Computed values

Formula, Space group, Case, Theory, Result
Cs2CuVS4, Fddd, gap: HSE06, the Bethe-Salpeter equation (on r²SCAN's bands), binding energy of the lowest singlet exciton by the Bethe-Salpeter equation 1.182 eV; height of the lowest singlet exciton above the lowest triplet 115.3 meV
LiHS, C2, gap: HSE06, the Bethe-Salpeter equation (on r²SCAN's bands), binding energy of the lowest singlet exciton by the Bethe-Salpeter equation 0.819 eV; height of the first bright exciton above the lowest singlet 0.000 meV; total oscillator strength of the first bright exciton 0.88 per nm³; best-polarised oscillator strength of the first bright exciton 2.6 per nm³; height of the lowest singlet exciton above the lowest triplet 490.6 meV
KSiBO4, I-4, gap: HSE06, the Bethe-Salpeter equation (on r²SCAN's bands), binding energy of the lowest singlet exciton by the Bethe-Salpeter equation 0.999 eV; height of the lowest singlet exciton above the lowest triplet 117.7 meV
LiBO2, Pna2_1, -, the Bethe-Salpeter equation (on r²SCAN's bands), binding energy of the lowest singlet exciton by the Bethe-Salpeter equation 1.429 eV; height of the first bright exciton above the lowest singlet 195 meV; separation of the lowest singlet from the first that isn't dark 195 meV; height of the lowest singlet exciton above the lowest triplet 249.5 meV
Ti2GeO6, C2, -, the Bethe-Salpeter equation (on r²SCAN's bands), binding energy of the lowest singlet exciton by the Bethe-Salpeter equation 2.115 eV; height of the first bright exciton above the lowest singlet 41 meV; total oscillator strength of the first bright exciton 1.96 per nm³; best-polarised oscillator strength of the first bright exciton 5.9 per nm³; height of the lowest singlet exciton above the lowest triplet 145.5 meV
Li2SrP4O12, C2, -, the Bethe-Salpeter equation (on r²SCAN's bands), binding energy of the lowest singlet exciton by the Bethe-Salpeter equation 1.371 eV; height of the first bright exciton above the lowest singlet 549 meV; total oscillator strength of the first bright exciton 0.19 per nm³; best-polarised oscillator strength of the first bright exciton 0.6 per nm³; height of the lowest singlet exciton above the lowest triplet 179.4 meV
BaReO3N, P4_1, -, the Bethe-Salpeter equation (on r²SCAN's bands), binding energy of the lowest singlet exciton by the Bethe-Salpeter equation 2.085 eV; height of the first bright exciton above the lowest singlet 246 meV; separation of the lowest singlet from the first that isn't dark 12 meV; total oscillator strength of the first bright exciton 0.13 per nm³; best-polarised oscillator strength of the first bright exciton 0.4 per nm³; height of the lowest singlet exciton above the lowest triplet 304.3 meV
BaBeP2O7, C2, -, the Bethe-Salpeter equation (on r²SCAN's bands), binding energy of the lowest singlet exciton by the Bethe-Salpeter equation 1.157 eV; height of the first bright exciton above the lowest singlet 0.000 meV; total oscillator strength of the first bright exciton 0.22 per nm³; best-polarised oscillator strength of the first bright exciton 0.7 per nm³; height of the lowest singlet exciton above the lowest triplet 251.1 meV